Simulation summary

compound  symmetry  theory  result  measured
Rb$_{5}$BiCrO$_{3}$  P2$_{1}$/m  r2SCAN  density 3.62 g/cm³; cohesive energy 3.15 eV/atom  -
PbHgO2  R-3m  r2SCAN+rVV10  density 9.03 g/cm³; energy above competing phases 97 meV/atom; cohesive energy 3.15 eV/atom  -
V$_{2}$O$_{3}$  C2/c  r2SCAN+U  density 4.90 g/cm³  V2O3 (corundum, R-3c): density = 4.87 g/cm³ (given as specific gravity)
BaFe2O4  P6322  r2SCAN+U  density 4.56 g/cm³; energy above competing phases -27 meV/atom  BaFe2O4 (hexagonal, P63/mmc): density = 4.78 g/cm³ (298 K, X-ray)